Computed values

We ran LAK on r²SCAN geometries on an O atom (bonded to 1 In and 2 Ga; 2.94 Å from the defect) at an O vacancy holding one H (charge +1; as H on metal; the missing O was bonded to 2 In and 1 Zn; nearest metals In at 2.0 Å, Zn at 2.1 Å, In at 2.1 Å, Zn at 2.9 Å and Ga at 3.6 Å) in amorphous In-Ga-Zn oxide (In:Ga:Zn = 2:1:2) (remark: such values missed their lab check; a learned potential made the glass) and found that its electric quadrupole coupling constant C_Q of the O-17 nucleus is 4.56 MHz.

We ran GGA-PBEsol on the band of the rock of NH2 bonded to Hf and Si (mixed with the Si-N stretch of NH2 bonded to Hf and Si; one mode per cell) at the reacting site before the step N-HfCl2(NH2)* + NH3 → N-HfCl(NH2)2* + HCl (earlier: HfCl4 binds at N-H and loses Cl as HCl, then NH3 replaces the grafted group's Cl with NH2, releasing HCl) on β-Si3N4(0001) with NH2 and NH coverages of 6.0 and 6.0 nm⁻² (1.5 nm² cell) (remark: not checked against measurements; rough, from few k-points) and found that its IR intensity per cell summed over both in-plane directions is 260 km/mol.